First-principles data

## BaSr2CaSe4 [P2/m]
DD-r²SCANH results
computed smallest direct gap: 3.653 eV

## Ba2ZrSnO6 [Fm-3m], at 1.5 GPa
DFT (PBEsol) results
volume: 14 Å³ per atom

## Ti3VC2N2 [R-3m]
PBEsol+DMFT results
computed band gap: 0.0 eV

## TaRh5 [P-62m]
PET-MAD-S 1.6 (machine-learned potential) results
remark: without LO-TO splitting
highest zone-center phonon: 227 cm⁻¹